{"formula": "Sc-Ti-Pd-In compound ScTi2Pd2In3", "sg": "Amm2", "xc": "r2SCAN", "elastic stiffness C11 [GPa]": 144, "elastic stiffness C12 [GPa]": 74.7, "elastic stiffness C13 [GPa]": 79.4, "elastic stiffness C22 [GPa]": 181, "elastic stiffness C23 [GPa]": 85.9, "elastic stiffness C33 [GPa]": 172}
{"formula": "Ba2Eu3Cu2Mn2O12", "sg": "I4/mmm", "xc": "r²SCAN+U", "elastic stiffness C11 [GPa]": 271, "elastic stiffness C12 [GPa]": 115, "elastic stiffness C13 [GPa]": 78.6, "elastic stiffness C33 [GPa]": 183, "elastic stiffness C44 [GPa]": 68.2, "elastic stiffness C66 [GPa]": 98.5}
{"formula": "barium praseodymium cobalt sulfide (BaPr2CoS5)", "sg": "I4/mcm", "xc": "r2SCAN", "elastic stiffness C11 [GPa]": 107, "elastic stiffness C12 [GPa]": 47.7, "elastic stiffness C13 [GPa]": 41.2, "elastic stiffness C33 [GPa]": 117, "elastic stiffness C44 [GPa]": 37.2, "elastic stiffness C66 [GPa]": 42.2}
{"formula": "lanthanum gold carbide (La8Au2C)", "sg": "C2/m", "xc": "r2SCAN", "elastic stiffness C11 [GPa]": 40.4, "elastic stiffness C12 [GPa]": 13.0, "elastic stiffness C13 [GPa]": 21.2, "elastic stiffness C22 [GPa]": 62.6, "elastic stiffness C23 [GPa]": 23.2, "elastic stiffness C33 [GPa]": 45.8}
{"formula": "scandium magnesium oxide (Sc3MgO)", "sg": "Pm", "xc": "r2SCAN", "elastic stiffness C46 [GPa]": 9.7}
{"formula": "C24H42As2Br2Pd", "sg": "P-1", "xc": "r²SCAN+rVV10", "elastic stiffness C44 [GPa]": 4.7, "elastic stiffness C55 [GPa]": 5.6, "elastic stiffness C66 [GPa]": 6.4, "elastic stiffness C14 [GPa]": 0.6, "elastic stiffness C15 [GPa]": -1.2, "elastic stiffness C16 [GPa]": 1.3}
{"formula": "barium gallium bismuth oxide (Ba2GaBiO)", "sg": "P21/m", "xc": "r²SCAN+rVV10", "elastic stiffness C46 [GPa]": 3.8}
{"formula": "Y-Rh-In compound Y3Rh4In", "sg": "P4/mmm", "xc": "r2SCAN", "elastic stiffness C11 [GPa]": 190, "elastic stiffness C12 [GPa]": 88.2, "elastic stiffness C13 [GPa]": 101, "elastic stiffness C33 [GPa]": 181, "elastic stiffness C44 [GPa]": 47.7, "elastic stiffness C66 [GPa]": 32.5}
{"formula": "Ti-Mn-Ga compound TiMn2Ga3", "sg": "Cmmm", "xc": "r2SCAN", "elastic stiffness C44 [GPa]": 82.8, "elastic stiffness C55 [GPa]": 92.4, "elastic stiffness C66 [GPa]": 68.5}
{"formula": "lanthanum scandium zirconium arsenide (La2ScZrAs4)", "sg": "P2/m", "xc": "r2SCAN", "elastic stiffness C46 [GPa]": 21.6}
{"formula": "vanadium nickel antimonide (VNi9Sb2)", "sg": "P4/mmm", "xc": "r2SCAN", "elastic stiffness C11 [GPa]": 293, "elastic stiffness C12 [GPa]": 147, "elastic stiffness C13 [GPa]": 155, "elastic stiffness C33 [GPa]": 272, "elastic stiffness C44 [GPa]": 88.3, "elastic stiffness C66 [GPa]": 106}
{"formula": "Sc-Co-Zn compound ScCo2Zn", "sg": "Cmcm", "xc": "r2SCAN", "elastic stiffness C11 [GPa]": 216, "elastic stiffness C12 [GPa]": 60.0, "elastic stiffness C13 [GPa]": 65.5, "elastic stiffness C22 [GPa]": 159, "elastic stiffness C23 [GPa]": 75.7, "elastic stiffness C33 [GPa]": 246}